First-principles data

Calculations on the V_Al–N_i pair in orthorhombic Al6 Re1 (space group Cmcm) (vacancy on the 8f Al site, in another hole beside the vacant site) with r2SCAN meta-GGA yield a relaxation volume (224-site supercell) of 5.2 Å³, a distance from the defect atom to the nearest Al atom of 1.84 Å and a distance from the N defect atom to the center of the vacant site of 2.99 Å. Calculations on hexagonal 2H-WSe2 (P63/mmc) with Se sites 1.56% occupied by Cl (5.0×10²⁰ dopants/cm³) (periodically doped bulk layered solid, neutral dopants, cell held at the pristine r2SCAN+rVV10 size and shape, no spin-orbit interaction) with LAK on r²SCAN+rVV10 geometries (remark: not checked against measurements) yield a Fermi level above the conduction band edge (undoped host with as many electrons in rigid bands) of 0.133 eV and a density of states at the Fermi level (undoped host with as many electrons in rigid bands) of 6e+21 per eV per cm³. With r2SCAN meta-GGA, we obtain for trivalent Si center back-bonded to two Si atoms and one O atom near the Si(001)/HfO2 interface (0.6 Å into the Si from interface 2, the lower (001) face of Si against HfO2, total charge 0, reaction: Si• + H2O → Si-OH + H) (remark: one path at one site in one model; the released atom ends up bonded, not free; the start was held apart, and is no minimum; the path dips below its start; not checked against measurements) a reaction energy (final less initial state) of -0.61 eV. Calculations on oxygen vacancy with 2 incorporated hydrogen atoms near the interface of amorphous HfO2 on amorphous SiO2 (in the amorphous HfO2, 2.0 Å away from interface 1) with HSE06 hybrid DFT (remark: one site in one model; the defect moves or rebonds away from this site; a lower structure may be missing; not checked against measurements) yield a binding energy (positive if bound) relative to 2 separate atoms of interstitial H 3.8 Å into the amorphous HfO2 (Fermi level at mid-gap of amorphous HfO2) of -1.48 eV. With HSE06 ΔSCF, we obtain for a Hf atom (bonded to 6 O at 1.92 to 2.41 Å; 2.5 Å from the defect's centre; 0.6 Å into the amorphous HfO2 from the interface) at an O vacancy with added NH (charge +6; 1.6 Å into the amorphous InGaZn4O7 from the interface) in a stack of amorphous HfO2 film on amorphous InGaZn4O7 (remark: atoms' shifts narrowly missed their lab check; one small model of the interface; includes a wider rearrangement of the stack; an unsure alignment; atoms move off their sites; the passivant doesn't stay bonded at the defect; the frozen core made Hf's shifts 21% too large in test molecules) a core-level Hf 4f binding-energy shift (relative to the mean line inside the amorphous HfO2 without the defect) of 0.50 eV. Calculations on the Mg_C–Ge_C pair in cubic diamond (carbon) (lowest formation energy configuration for each q) with HSE06 hybrid DFT yield a relaxation volume (charge 0) of 17.2 Å³, a slope of the formation energy with tensile biaxial strain in the (001) plane (charge 0) of -891 meV/%, a slope of the formation energy with tensile strain under uniaxial stress along [110] (charge 0, minimum over orientations) of -614 meV/% and a slope of the formation energy with tensile strain under uniaxial stress along [110] (charge 0, maximum over orientations) of -268 meV/%. Calculations on the band of the Ga-O stretch of OH bonded to Ga (one mode per cell) at the reacting site after the step O-H* + O-AlCl2* → (O)2AlCl* + HCl (earlier: AlCl3 monomer binds at O-H and loses Cl as HCl) on a-InGaZnO4 (6.9 OH/nm²) (lateral cell size 1.2 nm²) with DFT (PBEsol) (remark: not checked against measurements; one small patch, and a learned potential made the glass; other bonds also changed, which the equation doesn't show; the product may have lower forms; rough, from few k-points) yield an infrared intensity (per cell, summed over both in-plane directions) of 97 km/mol. With HSE06 ΔSCF on r²SCAN+rVV10 geometries, we obtain for a surface Zn atom (bonded to O and 2 F, and to 2 F of the adsorbate; 2.7 Å below the adsorbate-free surface's top heavy atom) beside reacted NF3 (split into NO (with O from the slab, with no bond to the surface) and 3 × F (on Zn)) on wurtzite ZnO(10-10) face after fluorination to 11.9 F atoms per nm² (surface coverage 0.75 nm⁻²) (remark: its lab check passed, but had no case like this; the surface is metastable, as it has a lower form; its calibration, in a metal, may not carry over; other products may be lower) a core-level Zn 2p3/2 binding energy (from the vacuum level of the adsorbate-free surface, calibrated to one measured line) of 1029.07 eV. Calculations on the reaction C3H7* → H* + C3H6(g) (β-hydride elimination; the group's β H atom goes to the Ge atom that bore the alkyl) at the two atoms of one dimer (Ge-C3H7 and Ge-H) on H-terminated Ge(001)-(2×1) except at the reaction site (2.56 nm² slab cell) with HSE06-D3(BJ)//r²SCAN+rVV10 (remark: not checked against measurements) yield an activation barrier of 3.36 eV and a reverse barrier (from the adsorbed products) of 2.08 eV. Calculations on the prereaction complex for gas-phase formation of BCl2NHC(CH3)3 and HCl from BCl3 and (CH3)3CNH2 by protonolysis (spin-zero state) with r²SCAN-D4//ωB97X-D3(BJ) (remark: not checked against measurements) yield an enthalpy at 298 K relative to the separated reactants of -105.7 kJ/mol. Calculations on interstitial V in amorphous Ru50Ti50 (inserted into the largest voids, then relaxed, average over sites) with RPBE on r²SCAN geometries (remark: not checked against measurements; a learned potential made the glass; other atoms move most in some hops) yield a solution energy at the easiest hop's saddle (against bulk V) of 1.25 eV. With HSE06 hybrid DFT, we obtain for an O vacancy with 2 N in place of 2 O beside it near the interface of SiO2 on the polar faces of GaN (interface 1 between GaN (Ga face, (0001)) and amorphous SiO2, 0.7 Å into the SiO2) (remark: one site in one model; shallow levels aren't counted; involves a charge at which two N have bonded as N2 or its anion; the defect moves or rebonds away from this site; includes a wider rearrangement of the stack; its depth differs with its charge) a stable charge with the Fermi level at the VBM of GaN of 4 e and a stable charge with the Fermi level at the CBM of GaN of 0.00 e. Calculations on hexagonal tungsten carbide (space group P-6m2) (WC-type, uniaxial strain perpendicular to (11-20), lateral lattice parameters fixed) with r2SCAN meta-GGA yield a strain energy (at 18% tensile strain) of 519.8 meV/atom, a strain energy (at 21% tensile strain) of 663.3 meV/atom, a strain energy (at 24% tensile strain) of 812.5 meV/atom, a strain energy (at 27% tensile strain) of 964.6 meV/atom, a strain energy (at 30% tensile strain) of 1117.2 meV/atom and a strain energy (at 33% tensile strain) of 1268.4 meV/atom. Calculations on a surface O atom (bonded to H and 2 La, and to Ti of the adsorbate; 0.1 Å above the adsorbate-free surface's top heavy atom) beside the adsorbed product of the step O-H* + Ti(NMe2)4 → O-Ti(NMe2)3* + HNMe2 on hydroxylated hexagonal La2O3(0001), with 10.0 OH per nm² (coverage 0.83 per nm²) with r²SCAN ΔSCF on r²SCAN+rVV10 geometries (remark: its lab check passed, but had no case like this; one of several forms of this termination; the surface is metastable, as it has a lower form; the substrate's O line converged slowly; the product may have lower forms; a little less sure, as it converged slowly) yield a core-level O 1s binding-energy shift (relative to the substrate's own line) of 2.47 eV and a final-state (screening) part of the O 1s shift (relative to the substrate's own line) of 1.14 eV. With LDA on r²SCAN+rVV10 geometries, we obtain for a slab model of the orthorhombic Pca21 ZrO2 (101) surface (free-standing, 6 cation layers) (polar axis [001], coverage of 3 H2O per 37 Å² on each face, with 1 H⁺ per 37 Å² shifted from the positive face to the negative face) (remark: not checked against measurements; sensitive to the arrangement of H) a vacuum level at the polarization's positive face minus that at its negative face of -0.37 eV. With r²SCAN+rVV10, we obtain for the reaction Se-Se + H2O → Se-OH + H-Se of one molecule with one Se-Se bond in amorphous As2Se3 network (at one 2.31 Å bond picked as typical, with the attacked Se bonded to 1 Se and 1 As, and the leaving Se to 1 Se and 1 As at an angle of 103° to the bond, in the product) (remark: a learned potential made the glass) a Bader charge of the attacked Se of 0.31 e, a Bader charge of the leaving Se of -0.21 e, a Bader charge of the molecule's O of -1.09 e and a Bader charge of the transferred H of 0.04 e. With G0W0 from r²SCAN + r²SCAN relaxation energies, we obtain for the point defect Re_C in orthorhombic silicon carbodiimide nitride (space group Aea2) (remark: spin-orbit coupling matters here, and is left out; less sure for a partly filled d or f shell; the carriers may be the host's own; a charge may not be stable; the host's gap may be too narrow; not converged with the cell's size; not checked against measurements) a transition level above valence band (-1/-2) of 5.00 eV. Calculations on the band of the Si-O stretch of O bonded to Hf and Si (one mode per cell) at the reacting site before the step O-Hf(C5H5)(OH)2* + H2O → O-Hf(OH)3* + CpH (earlier: HfCp(NMe2)3 binds at O-H and loses NMe2 as HNMe2, then H2O replaces the grafted group's NMe2 with OH, releasing HNMe2 (twice)) on α-cristobalite SiO2(101) with 4.9 single silanols per nm² (1.6 nm² cell) with DFT (PBEsol) (remark: not checked against measurements; rough, from few k-points) yield an infrared intensity (per cell, summed over both in-plane directions) of 40 km/mol. Calculations on the point defect Au_In in cubic indium oxide (In site, CN = 6 (O), d_avg = 2.18 Å, M = 1 μB (q = +1), 0 μB (q = 0), metastable at q = 0) with HISS (remark: one charge is never the lowest (negative U); the host also self-traps holes; such barriers missed their lab check, and real ones can be far lower) yield a classical capture barrier from the configuration-coordinate curves (hole capture at charge 0) of 0.11 eV and a Marcus capture barrier (hole capture at charge 0) of 0.06 eV. Calculations on W(NtBu)2(NMe2)2 adsorbed on bare In0.5Ga0.5As(110) (coverage 0.51 per nm², intact) with r²SCAN+rVV10 (remark: the alloy is an ordered stand-in) yield a net Bader charge on the adsorbate of 0.04 e and a vacuum level shift on adsorption of -1.05 eV. With transition-state theory with Eckart tunneling on r²SCAN-D4//ωB97X-D3(BJ), we obtain for the gas-phase abstraction Co(N,N,N',N'-tetramethylethylenediamine)Cl2 + NH2 → Co(CH3N(CH3)CH2CHN(CH3)CH3)Cl2 + NH3 (tmeda: tetramethylethylenediamine) (remark: not checked against measurements; spin-contaminated) a log10 of the rate constant in cm³ molecule⁻¹ s⁻¹ (100 °C, high-pressure limit) of -9.3, a log10 of the rate constant in cm³ molecule⁻¹ s⁻¹ (200 °C, high-pressure limit) of -9.8, a log10 of the rate constant in cm³ molecule⁻¹ s⁻¹ (300 °C, high-pressure limit) of -10.3 and a log10 of the rate constant in cm³ molecule⁻¹ s⁻¹ (400 °C, high-pressure limit) of -10.8. Calculations on an ordered monolayer of the carboxylic acid C7H6O2 (R-COOH → RCOO* + ½ H2, R = phenyl) on clean θ-TaN(0001) slab terminated in Ta (4.48 molecules/nm², 2 per cell) with rev-vdW-DF2 (remark: this kind of calculation missed its lab check; a carboxylate has bent over, and binds through its carbon too; a packing with broken molecules is lower, so the layer may not last) yield a monolayer thickness (from the uncoated surface's top atom to the molecules', not counting H) of 6.0 Å. With LAK on r²SCAN geometries, we obtain for an O atom (bonded to 2 Ga and 1 Zn; to 2 Ga and 2 Zn without the defect; 2.97 Å from the defect) at interstitial H (charge -1; as a hydroxyl; nearest metals Zn at 2.5 Å, Zn at 2.6 Å, Ga at 2.7 Å, Zn at 2.7 Å and Ga at 2.7 Å) in Ga-Zn-O in the amorphous phase (Ga:Zn at. ratio 1:2) (remark: such values missed their lab check; a learned potential made the glass; metals trap two of the electrons, and in HSE06 such forms are almost never as stable as charge +1; includes a lasting rearrangement of the glass) a quadrupole coupling C_Q of ¹⁷O of 3.79 MHz. With PBEsol on r²SCAN geometries, we obtain for Sb on Pd's site in amorphous Pd80Si20 (mean over sites) (remark: not checked against measurements; a learned potential made the glass) a substitution energy (against bulk Sb and bulk Pd) of 0.22 eV. Calculations on the transition state of the gas-phase ligand exchange WH2Cp2 + SiH3N(CH3)2 → WH(N(CH3)2)Cp2 + SiH4 (on the singlet potential energy surface) with ωB97X-D3(BJ) yield a Si-H distance (forming bond) of 1.63 Å and a Si-H Mayer bond order (forming bond) of 0.59. Calculations on gaseous Co(C2Me2)(CO)2(NO) (name: (2-butyne)dicarbonyl(nitrosyl)cobalt) with G0W0@ωB97X-D3(BJ)//ωB97X-D3(BJ) (remark: not checked against measurements; spin-contaminated) yield a binding energy of occupied level 31 (counted from the highest, with levels of like energy grouped) of 22.5 eV, a binding energy of occupied level 32 (counted from the highest, with levels of like energy grouped) of 24.3 eV, a binding energy of occupied level 33 (counted from the highest, with levels of like energy grouped) of 25.5 eV, a binding energy of occupied level 34 (counted from the highest, with levels of like energy grouped) of 34.7 eV and a binding energy of occupied level 35 (counted from the highest, with levels of like energy grouped) of 35.4 eV. Calculations on a shorted capacitor of polar (Pca21) HfO2 (001) between Ag(111) electrodes (8 cation planes thick, fcc Ag strained to fit the film, abrupt single-domain model, polarization counted from cubic fluorite) with r²SCAN+rVV10 (remark: this method missed its lab check; includes any change in the interface's bonding) yield a change in the electron barrier on polarization switching (pointing away from the electrode minus toward it) of 0.03 eV and an effective screening length of 0.002 Å. With rev-vdW-DF2, we obtain for Hf(NMe2)4 on bare TaC(100) (coverage 0.78 × 10¹⁴ cm⁻², molecular state) a shortest bond from adsorbate Hf to surface C of 2.37 Å. With HSE06 on r²SCAN+rVV10 geometries, we obtain for layered hexagonal phase of Al0.67Sc0.33N containing calcium at 2.08% and titanium at 2.08% of the cation sites, constrained to stay flat (no applied stress, one SQS realization with cell contents Al30Sc16TiCaN48) (remark: this method missed its lab check) a calculated band gap (counting any defect levels) of 2.6 eV. With ωB97M-V/SMD//B3LYP-D4, we obtain for the aqueous cleavage of the Ge-Si bond of Ge(SiH3)2(OH)-SiH3 (a cluster model of SiGe) by HF2⁻ with NH4⁺ (3 further explicit waters, etchant at 1 mol/L, its parts already together, direct path with no adduct) (remark: this method missed its lab check; the change with temperature is unreliable; ωB97M-V's barriers for Ge and SiGe are far above those from measured etch rates) a Gibbs energy barrier at 80 °C (largest rise from the reactants or any minimum reached first) of 165.1 kJ/mol and a log10 of the Eyring rate per bond in s⁻¹ (80 °C, 1 mol/L of preassociated etchant) of -11.6. With r²SCAN+rVV10, we obtain for bare SrO-terminated tetragonal SrTiO3(001) after adsorption of 9.9 HBr per nm² (lateral cell area of 1.21 nm²) (remark: a lower structure may exist; a rebuilt layer, which a real surface needn't reach) a highest occupied level of the slab's upper half (relative to vacuum) of -7.64 eV and a lowest unoccupied level of the slab's upper half (relative to vacuum) of -5.43 eV. With HSE06 ΔSCF on r²SCAN+rVV10 geometries, we obtain for a surface Si atom (bonded to 3 Si, and to In of the adsorbate; 1.1 Å below the adsorbate-free surface's top heavy atom) beside reacted InMe3 (split into CH3In (on Si) and 2 × CH3 (on Si)) on (2×2) adatom and rest-atom reconstruction of bare Si(111) (surface coverage 0.65 nm⁻²) (remark: its lab check passed, but had no case like this; the real surface's full reconstruction is left out; other products may be lower) a core-level Si 2p3/2 binding energy (from the vacuum level of the adsorbate-free surface, calibrated to one measured line) of 103.58 eV and a core-level Si 2p3/2 binding-energy shift (relative to the substrate's own line) of -0.52 eV.